Calculations on the gas-phase reaction AsMe2 → AsMe + Me with PBE0-D3(BJ) yield a R(As-C_LG) in the reactant, LG = leaving group of 1.963 Å, a total Wiberg-Mayer bond order to the leaving ligand of 1.01, a relaxed force constant of the breaking bond of 243 N/m, a QTAIM charge of the leaving ligand in the reactant of -0.29 e and a De (frozen fragment geometries) of 295 kJ mol⁻¹.
With PBE0-D3(BJ), we obtain for the gas-phase reaction As(iBu)Cl2 → AsCl2 + iBu a R(As-C_LG) in the reactant, LG = leaving group of 1.962 Å, a total Wiberg-Mayer bond order to the leaving ligand of 0.96, a relaxed force constant of the breaking bond of 231 N/m, a QTAIM charge of the leaving ligand in the reactant of -0.19 e and a De (frozen fragment geometries) of 292 kJ mol⁻¹.